1. NbAl₃ (I4/mmm), D022 structure, in biaxial tension in (100), equal strains in the plane, free along its normal: RPBE mean in-plane true stress (at 0.8% biaxial strain) 1.97 GPa, mean in-plane true stress (at 2% biaxial strain) 4.67 GPa, mean in-plane true stress (at 4% biaxial strain) 8.49 GPa, mean in-plane true stress (at 6% biaxial strain) 11.5 GPa, mean in-plane true stress (at 8% biaxial strain) 13.7 GPa
2. BAs (F-43m), in biaxial tension in (110), equal strains in the plane, free along its normal: RPBE mean in-plane true stress (at 12% biaxial strain) 22.5 GPa, mean in-plane true stress (at 14% biaxial strain) 23.4 GPa, mean in-plane true stress (at 16% biaxial strain) 23.7 GPa, mean in-plane true stress (at 18% biaxial strain) 23.3 GPa, mean in-plane true stress (at 20% biaxial strain) 22.3 GPa
3. CdTe (F-43m), in biaxial tension in (111), equal strains in the plane, free along its normal: DFT (PBEsol) mean in-plane true stress (at 12% biaxial strain) 5.96 GPa, mean in-plane true stress (at 14% biaxial strain) 6.38 GPa
4. Ru (Fm-3m), in biaxial tension in (100), equal strains in the plane, free along its normal: r2SCAN meta-GGA (remark: run without spin, though a magnetic state lies lower at the highest stress) mean in-plane true stress (at 0.8% biaxial strain) 3.90 GPa, mean in-plane true stress (at 2% biaxial strain) 9.34 GPa, mean in-plane true stress (at 4% biaxial strain) 18.0 GPa
5. Al3Sc (Pm-3m), L12 structure, in biaxial tension in (110), equal strains in the plane, free along its normal: RPBE (remark: past the first instability in r2SCAN) mean in-plane true stress (at 26% biaxial strain) 13.3 GPa
6. PtAl₂ (Fm-3m), fluorite-type structure, in biaxial tension in (100), equal strains in the plane, free along its normal: DFT (PBEsol) (remark: past the first instability in r2SCAN) mean in-plane true stress (at 24% biaxial strain) 23.7 GPa, mean in-plane true stress (at 26% biaxial strain) 23.7 GPa, mean in-plane true stress (at 28% biaxial strain) 23.6 GPa, mean in-plane true stress (at 30% biaxial strain) 23.3 GPa, mean in-plane true stress (at 32% biaxial strain) 22.8 GPa
7. CoAl (Pm-3m), in biaxial tension in (100), equal strains in the plane, free along its normal: DFT (PBEsol) (remark: past the first instability in r2SCAN) mean in-plane true stress (at 18% biaxial strain) 32.2 GPa, mean in-plane true stress (at 20% biaxial strain) 32.6 GPa, mean in-plane true stress (at 22% biaxial strain) 32.8 GPa, mean in-plane true stress (at 24% biaxial strain) 32.8 GPa, mean in-plane true stress (at 26% biaxial strain) 32.6 GPa, mean in-plane true stress (at 28% biaxial strain) 32.1 GPa